First-principles data

With RPA, on RPBE's structures, we obtain for the (112) facet of SrMg₂In₂ [I4/mmm] (sites: 1) an adsorption energy of Cl in the RPA of -2.54 eV, an adsorption energy of OH in the RPA of -2.12 eV and an adsorption energy of Cl less that of OH in the RPA of -0.43 eV.
Calculations on the (0001) facet of ZrAl₈C₇ [R3̄m] (sites: 1) with RPA, on RPBE's structures yield an adsorption energy of Cl in the RPA of -0.31 eV.